With RPBE, we obtain for P solute at the bcc Mo Σ3 (110) twist boundary (1.19 solute atoms per nm²) (remark: the same calculation in r2SCAN missed its lab check) a ΔE_seg of the lowest-energy segregation site vs. the most stable bulk Mo site (negative = favourable) of -0.41 eV.